Simulation summary

When FeY2KO6 (R-3) is calculated with TPSSh, the magnetization M is 0.30 μB per atom.

We ran r2SCAN+SOC on AlGa (Cm) and found that its theoretical E_gap is 0.00 eV.

We ran r2SCAN on AuAgRb2Te2 (P-6m2) and found that its volume is 34.2 Å³ per atom.

When MnCd2I5Cl (Cm) (uniaxial strain ∥ [100]: +3%) is calculated with LDA+U, the largest atomic spin magnetic moment is 4.553 μ_B.

When Pt5S3Se5Te2 (P3m1) (-3% (0001) biaxial strain) is calculated with HSE06+D3(BJ) (remark: doubtful: it relaxed to a cell whose proportions differ from the given one's by over 8%), the theoretical E_gap is 0.00 eV.

We ran PBEsol on tin monoarsenide (SnAs) (P6_3/mmc) (in the AlAs lattice) and found that its average nearest-neighbor distance is 2.624 Å and its mean distance d_avg of the 6 nearest atoms from the Sn site is 2.624 Å.

We ran AM05 on TaLi7O6 (R3) (+2.4% strain along [0001], no Poisson relaxation) and found that its ΔE vs. the undeformed cell is 2.551 meV/atom and its σ (uniaxial, tension positive) is 3.916 GPa.

We ran WC on Sc3AlN4 (Pm-3m) (at 8 GPa) and found that its theoretical Eg^dir is 0.263 eV.